Within r²SCAN+D3(BJ), a neutral Se-on-S antisite defect (next to 3 Ga) in monoclinic Ga2In2SSe3 [Pm, No. 6] (supercell of 32 atoms) is found to have a theoretical widest gap near the Fermi level of 1.131 eV and a theoretical gap between filled and empty levels of 1.131 eV.